Computed values

formula, space group, system, theory, remark, adsorption energy of C less that of O by RPBE [eV]
WCoP, Pnma, slab: large, RPBE, +2.29 eV on another face, 3.22
Ni5AlP, No. 123, slab: large, RPBE, +0.83 eV on another face, 2.17